Simulation summary

With optB88-vdW//rev-vdW-DF2, we obtain for a (110) slab of cubic PtAl2 (space group No. 225) (remark: not checked against measurements) a specific surface energy of 1.4 J/m².
With r²SCAN on r²SCAN+rVV10 geometries, we obtain for a free-standing (111) film of 6 cation layers cut from polar orthorhombic (Pca21) HfO2 (polar axis c, 1×2 cell, with 2 × (OH⁻ added on the positive face and H⁺ added on the negative face) per 90 Å² cell) (remark: not checked against measurements) a specific surface energy (mean of both faces, relative to the crystal and free H2O at 0 K) of 1.1 J/m², a formation energy relative to monoclinic P21/c bulk and gas-phase H2O at 0 K of 308.9 meV per cation, a parent-crystal ΔE vs. bulk monoclinic (P21/c) of 61.7 meV per cation and an E_ads per charge pair put on the faces of the bare film by taking up H2O (negative if favourable) of -2.689 eV.
Calculations on a freestanding (001)-oriented monoclinic Hf0.5Zr0.5O2 (P21/c) thin film with a thickness of 7 cation layers (Hf and Zr in alternate planes, bare) with PBEsol on r²SCAN+rVV10 geometries (remark: not checked against measurements) yield a specific surface energy (mean of both faces) of 1.6 J/m², a relative energy with the bulk monoclinic (P21/c) phase set to zero of 385.3 meV per cation, a parent-crystal ΔE vs. bulk monoclinic (P21/c) of 0.1 meV per cation and an absolute vacuum-level difference between the two surfaces of 0.10 eV.
With RPBE//rev-vdW-DF2, we obtain for a (301) slab of tetragonal CuAl2 (space group No. 140) (outer planes as cut: Cu/Al/Al/Cu at depths of 0.0/0.4/0.5/0.9 Å, axes: 6.0 × 6.0 × 4.9 Å) (remark: not checked against measurements) a specific surface energy (at mid-range chemical potentials) of 1.2 J/m².
Calculations on a (100) slab of tetragonal Al3Ta (space group No. 139) (axes: 3.8 × 3.8 × 8.6 Å) with r²SCAN+rVV10//rev-vdW-DF2 (remark: not checked against measurements) yield a specific surface energy of 2.3 J/m².
Calculations on a free-standing fluorite (Fm-3m) CeO2(100) slab with 6 cation layers (with 1 H2O taken up on each face per 29 Å² cell) with HSE06 on r²SCAN+rVV10 geometries (remark: the same calculation in r2SCAN+rVV10 missed its lab check) yield a specific surface energy (mean of both faces, relative to the crystal and free H2O at 0 K) of 0.8 J/m² and a mean H2O uptake energy per molecule, relative to the adsorbate-free film (negative if downhill) of -1.439 eV.
Calculations on a free-standing (001) film of 4 cation layers cut from monoclinic (P21/c) ZrO2 (with 2 × (O replaced by 2 F) on each face per 27 Å² cell) with r²SCAN+rVV10 (remark: not checked against measurements) yield a specific surface energy (mean of both faces, relative to the crystal and free HF and H2O at 0 K) of -1.0 J/m², an E_rel w.r.t. bulk monoclinic P21/c, HF(g) and H2O(g) at 0 K of -409.2 meV per cation, a ΔE_rxn per O exchanged for 2 F (clean-slab reference, HF consumed, H2O formed, negative if favored) of -2.320 eV, an absolute vacuum-level difference between the two surfaces of 0.01 eV and an ionization potential change ΔI compared with the bare slab (bulk valence band top to vacuum level, both faces averaged) of 1.71 eV.
Calculations on a (0001) slab of trigonal Ni2Al3 (space group No. 164) (outer planes as cut: Al/Al/Ni/Al at depths of 0.0/1.4/2.5/3.2 Å, axes: 4.0 × 4.0 × 4.9 Å) with r²SCAN+rVV10//rev-vdW-DF2 (remark: not checked against measurements) yield a specific surface energy (at mid-range chemical potentials) of 2.4 J/m².
Calculations on an unsupported (001) slab of rutile SnO2 (space group P42/mnm) containing 7 cation layers (bare) with LDA on r²SCAN+rVV10 geometries (remark: not checked against measurements) yield a specific surface energy (mean of both faces) of 2.3 J/m², an energy above the bulk P42/mnm rutile phase of 910.8 meV per cation and an absolute vacuum-level difference between the two surfaces of 0.01 eV.
With r²SCAN+rVV10, we obtain for the 6-cation-layer brookite TiO2(100) slab in vacuum (indexed on a 9.2 × 5.4 × 5.1 Å cell, with 1 × (O replaced by 2 F) on each face per 28 Å² cell) (remark: not checked against measurements) a specific surface energy (mean of both faces, relative to the crystal and free HF and H2O at 0 K) of 0.3 J/m², a ΔE_rxn per O exchanged for 2 F (clean-slab reference, HF consumed, H2O formed, negative if favored) of -1.869 eV, an absolute vacuum-level difference between the two surfaces of 0.00 eV and an ionization potential change ΔI compared with the bare slab (bulk valence band top to vacuum level, both faces averaged) of 0.70 eV.
With LDA on rescaled PBEsol geometries, we obtain for a (20-23) slab of hexagonal Ru (space group No. 194) (unreconstructed, terrace ending in a close pair of planes, vicinal to (10-11), second lowest-energy edge termination in PBEsol, whose least coordinated atom is Ru with 7 neighbours) (remark: not checked against measurements) a specific surface energy of 3.7 J/m².
Calculations on a (011) slab of orthorhombic Rh2Si (space group No. 62) (outer planes as cut: Si2/Rh2/Rh2/Rh2 at depths of 0.0/0.1/1.1/1.4 Å, axes: 5.5 × 3.9 × 7.4 Å) with RPBE//rev-vdW-DF2 (remark: not checked against measurements) yield a specific surface energy of 2.0 J/m².
Calculations on an isolated slab of 8 cation layers cleaved from bulk α-Al2O3 (corundum, R-3c) along the (0001) plane (indexed on a 4.8 × 4.8 × 13.0 Å cell, with 2 H2O taken up on each face per 20 Å² cell) with r²SCAN+rVV10 (remark: this method missed its lab check) yield a specific surface energy (mean of both faces, relative to the crystal and free H2O at 0 K) of -0.2 J/m² and a mean H2O uptake energy per molecule, relative to the adsorbate-free film (negative if downhill) of -1.455 eV.
Calculations on the (100) surface of RhSi (space group Pnma) (outer planes as cut: Si/Si/Rh/Rh at depths of 0.0/0.7/1.7/1.8 Å, axes: 5.6 × 3.1 × 6.4 Å) with rev-vdW-DF2 (remark: not checked against measurements) yield a specific surface energy (at mid-range chemical potentials) of 2.4 J/m², a specific surface energy (Si-poor limit) of 2.8 J/m² and a specific surface energy (Si-rich limit) of 2.0 J/m².
Calculations on a (01-18) slab of hexagonal Co (space group No. 194) (unreconstructed, vicinal to (0001)) with DFT-PBEsol (remark: not checked against measurements) yield a specific surface energy of 2.8 J/m². As measured, Co (Fm-3m) has a mean surface energy of 2.282 J/m² (high temperature, near melting point).
Calculations on a (750) slab of cubic Mo (space group No. 229) (unreconstructed, vicinal to (110)) with DFT-PBEsol (remark: not checked against measurements) yield a specific surface energy of 3.3 J/m². As measured, Mo (Im-3m) has a mean surface energy of 1.96 J/m² (at melting point).
Calculations on the (6 -1 1) surface of NiAl (space group Pm-3m) (unreconstructed, vicinal to Al-ended (100), second lowest-energy edge termination in PBEsol at midway chemical potentials, whose least coordinated atom is Al with 6 neighbours, stoichiometric) with DFT-PBEsol (remark: not checked against measurements) yield a specific surface energy (chemical potentials midway between the pure elements' limits) of 2.3 J/m².
Calculations on an isolated ZnO(11-20) slab of 10 cation planes built from the P6_3mc wurtzite phase (with 1 × (O replaced by 2 F) on each face per 29 Å² cell) with r²SCAN on r²SCAN+rVV10 geometries (remark: not checked against measurements) yield a specific surface energy (mean of both faces, relative to the crystal and free HF and H2O at 0 K) of 0.5 J/m², an energy relative to the bulk wurtzite (P63mc) phase and free HF and H2O at 0 K of 92.8 meV per cation, a ΔE_rxn per O exchanged for 2 F (clean-slab reference, HF consumed, H2O formed, negative if favored) of -1.188 eV and an absolute vacuum-level difference between the two surfaces of 0.02 eV.
Calculations on a free-standing (100) film of 9 cation layers cut from rock salt (Fm-3m) GaN (bare) with PBEsol on r²SCAN+rVV10 geometries (remark: not checked against measurements) yield a specific surface energy (mean of both faces) of 1.0 J/m², an energy difference ΔE relative to the bulk P63mc wurtzite polymorph of 1002.2 meV per cation, an energy of the crystal that it was cut from relative to the bulk wurtzite (P63mc) phase of 873.2 meV per cation and an absolute vacuum-level difference between the two surfaces of 0.00 eV.
With r²SCAN+rVV10//rev-vdW-DF2, we obtain for a (111) slab of orthorhombic PtSi (space group No. 62) (outer planes as cut: Pt/Si/Si/Pt at depths of 0.0/0.1/0.2/0.3 Å, axes: 5.7 × 3.6 × 6.0 Å) (remark: not checked against measurements) a specific surface energy of 1.7 J/m².
Calculations on the (101) surface of VAl3 (space group I4/mmm) (outer planes as cut: Al/V/Al/Al at depths of 0.0/0.9/1.7/2.6 Å, axes: 3.8 × 3.8 × 8.3 Å) with optB88-vdW//rev-vdW-DF2 (remark: not checked against measurements) yield a specific surface energy (at mid-range chemical potentials) of 2.2 J/m².
Calculations on a cubic MgO (110) slab model (rock salt, Fm-3m, 10 cation layers, no substrate) (2×2 cell, with 2 HF taken up on each face per 50 Å² cell) with LDA on r²SCAN+rVV10 geometries (remark: not checked against measurements) yield a specific surface energy (mean of both faces, relative to the crystal and free HF at 0 K) of 0.4 J/m², an energy relative to the bulk rock salt (Fm-3m) phase and free HF at 0 K of 60.4 meV per cation and a mean HF uptake energy per molecule, relative to the adsorbate-free film (negative if downhill) of -3.342 eV.
With r²SCAN+rVV10 on rescaled PBEsol geometries, we obtain for the (5 4 -1) face of cubic RuAl (space group No. 221) (unreconstructed, vicinal to (110)) (remark: not checked against measurements; run without spin, though a magnetic state lies lower) a specific surface energy of 2.9 J/m².
With r²SCAN+rVV10//rev-vdW-DF2, we obtain for a (021) slab of orthorhombic ZrSi2 (space group No. 63) (outer planes as cut: Si/Si/Zr/Zr at depths of 0.0/0.4/1.0/1.3 Å, axes: 3.7 × 14.8 × 3.7 Å) (remark: not checked against measurements) a specific surface energy of 1.7 J/m².
Calculations on an unsupported (100) thin film of β-phase (C2/m) Ga2O3 with a thickness of 6 cation layers (indexed on a 12.2 × 3.0 × 5.8 Å cell, 2×1 cell, with 1 H2O taken up on each face per 35 Å² cell) with r²SCAN+rVV10 (remark: this method missed its lab check) yield a specific surface energy (mean of both faces, relative to the crystal and free H2O at 0 K) of 0.5 J/m² and a mean H2O uptake energy per molecule, relative to the adsorbate-free film (negative if downhill) of -0.777 eV.
With r²SCAN+rVV10 on rescaled PBEsol geometries, we obtain for the (243) surface of Cu (space group Fm-3m) (unreconstructed, vicinal to (111)) (remark: not checked against measurements) a specific surface energy of 2.1 J/m². Experiment gives Cu (Fm-3m) a mean surface energy of 1.65 J/m² (solid-vapor).
With r²SCAN on r²SCAN+rVV10 geometries, we obtain for an isolated AlN(10-10) slab of 6 cation planes built from the P6_3mc wurtzite phase (bare) (remark: not checked against measurements) a specific surface energy (mean of both faces) of 2.4 J/m², an energy difference ΔE relative to the bulk P63mc wurtzite polymorph of 392.6 meV per cation and an absolute vacuum-level difference between the two surfaces of 0.00 eV.
Calculations on a (201) slab of orthorhombic NiSi (space group No. 62) (outer planes as cut: Ni/Si/Ni/Ni at depths of 0.0/0.2/0.3/1.1 Å, axes: 5.2 × 3.4 × 5.6 Å) with rev-vdW-DF2 (remark: not checked against measurements) yield a specific surface energy (at mid-range chemical potentials) of 2.6 J/m², a specific surface energy (Si-poor limit) of 2.5 J/m² and a specific surface energy (Si-rich limit) of 2.6 J/m².